DFT results

## TiCuZnCd [Pmmm, no. 47]
GGA-PBEsol results
density of states within about 0.2 eV of the Fermi level: 0.782 states/eV per atom
shear modulus (Hill average): 40.15 GPa
Young's modulus (Hill average): 107.9 GPa
Poisson's ratio (Hill average): 0.344
longitudinal speed of sound in a polycrystal: 4.639 km/s
transverse speed of sound in a polycrystal: 2.265 km/s

## NbP2 [Immm, no. 71]
vdW-DF results
density of states within about 0.2 eV of the Fermi level: 0.163 states/eV per atom

## Ti2Ni3 [C2/m, no. 12]
r²SCAN results
density of states within about 0.2 eV of the Fermi level: 0.862 states/eV per atom

## Ag2TeI6 [R-3, no. 148]
r2SCAN+D3(BJ) results
remark: without LO-TO splitting
highest zone-center phonon frequency: 152 cm-1

## TaNb2Ru [F-43m], on the lattice of TaV2Ru
optB88-vdW results
density of states within about 0.2 eV of the Fermi level: 0.516 states/eV per atom
mean Fermi velocity: 5.654 10⁵ m/s

## Hf2InAlC [P4/mmm]
MS2 results
remark: doubtful: it includes the strain energy of another functional's geometry
formation energy: -0.30 eV/atom

## In2SiGeO7 [Imma, no. 74]
HSE results
remark: doubtful: it includes the strain energy of another functional's geometry
energy of mixing from In2Si2O7 and In2Ge2O7 in the Fd-3m structure: -2.067 meV/atom

## InSnCu4 [F-43m, no. 216], on the lattice of InNbCu4
r²SCAN results
mean distance to the nearest neighbour: 2.602 Å
mean distance from the Sn site to its 16 nearest neighbours: 2.919 Å